We ran r²SCAN+rVV10 on Sr3MgAs2F4 [No. 160] and found that its heat of formation is -2.86 eV atom⁻¹.

We ran r²SCAN+rVV10 on LaYHfSe5 [No. 36] and found that its heat of formation is -1.96 eV atom⁻¹.

When Sr2CoSe4 [Pc] is calculated with DFT-r2SCAN, the heat of formation is -1.29 eV atom⁻¹.

When Ti9N [No. 166] is calculated with DFT-r2SCAN, the heat of formation is -0.39 eV atom⁻¹.

When Nb15Al3Sn2 [R32] is calculated with DFT-r2SCAN, the heat of formation is -0.22 eV atom⁻¹.

As measured, Fe2Al5 (Cmcm) has a formation enthalpy of -178 kJ/mol (298 K, reaction of elemental powders, possibly incomplete, DSC reaction synthesis). When Fe2Al5 [No. 123] is calculated with DFT-r2SCAN, the heat of formation is -0.12 eV atom⁻¹.

We ran DFT-r2SCAN on Zr3Co3Ge2P [No. 189] and found that its heat of formation is -0.78 eV atom⁻¹.

When SnNb2O5 [No. 14] is calculated with r²SCAN+rVV10, the heat of formation is -2.48 eV atom⁻¹.